the reaction Rh(cod)(Cp)* → Rh(Cp)* + cod* on Rh(111) precovered with 5.1 H per nm² (1.57 nm² cell, cod: 1,5-cyclooctadiene) was studied in harmonic transition-state theory on r2SCAN+rVV10//rev-vdW-DF2 (remark: the same calculation in rev-vdW-DF2 missed its lab check on clean surfaces' barriers; DFT didn't follow the whole path; the slab's lower magnetic state isn't used; may be too fast, as any rise to the separated fragments isn't counted), where its log10 of the rate constant of the forward reaction in s⁻¹ at 200 °C equals -3.0, its log10 of the rate constant of the forward reaction in s⁻¹ at 300 °C equals 0.0 and its log10 of the rate constant of the forward reaction in s⁻¹ at 400 °C equals 2.1. Mo((CH3)3CN)2(N(CH3)2)2* dissociating to Mo((CH3)3CN)(N(CH3)2)2* + (CH3)3CN* on Mo(110) with θ(B) = 24.0 nm⁻² (1.75 nm² surface supercell) was studied in harmonic transition-state theory on optB88-vdW//rev-vdW-DF2 (remark: the same calculation in rev-vdW-DF2 missed its lab check on clean surfaces' barriers; the saddle has no imaginary mode on a rigid slab; the surface itself rearranges; the search may have missed a lower arrangement of the layer; DFT didn't follow the whole path; may be too fast, as any rise to the separated fragments isn't counted), where its log10 of the rate constant of the forward reaction in s⁻¹ at 200 °C equals 0.6, its log10 of the rate constant of the forward reaction in s⁻¹ at 300 °C equals 2.9, its log10 of the rate constant of the forward reaction in s⁻¹ at 400 °C equals 4.5 and its log10 γ at 300 °C, γ = reaction probability per gas-surface collision equals 0.0. the reaction Ru(cyclo[CCHCHCHCHCH])* → Ru* + cyclo[CCHCHCHCHCH]* on Ru(10-15) was studied in harmonic transition-state theory on optB88-vdW//rev-vdW-DF2 (remark: the same calculation in rev-vdW-DF2 missed its lab check on barriers; an adsorbate's ring lies on the surface, and has nearly left its metal; no saddle, and the path may rise further), where its log10 of the rate constant of the forward reaction in s⁻¹ at 200 °C equals 9.4, its log10 of the rate constant of the forward reaction in s⁻¹ at 300 °C equals 9.9 and its log10 of the rate constant of the forward reaction in s⁻¹ at 400 °C equals 10.3. Within harmonic transition-state theory on RPBE//rev-vdW-DF2, CH3CH2CH3* → CH3CH2CH2* + H* on Ir(100) (remark: the reactant is unbound in this method, so this means little) is found to have a log10 of the rate constant of the forward reaction in s⁻¹ at 200 °C of 6.7, a log10 of the rate constant of the forward reaction in s⁻¹ at 300 °C of 7.6 and a log10 of the rate constant of the forward reaction in s⁻¹ at 400 °C of 8.3.